Simulation summary

formula & system & theory & remark & quadrupole coupling C_Q of ¹⁷O [MHz] \\
\hline
a-InGaZnO4 model prepared by cooling at 3 K/ps & O atom (bonded to 1 In, 1 Ga and 2 Zn; 3.57 Å from the defect) at interstitial H (charge +1; as a hydroxyl; nearest metals Zn at 2.4 Å, Zn at 2.5 Å, In at 2.7 Å, Ga at 2.7 Å and Zn at 2.8 Å) & HSE06 on r2SCAN geometries & such values missed their lab check; a learned potential made the glass; includes a lasting rearrangement of the glass & 1.29 \\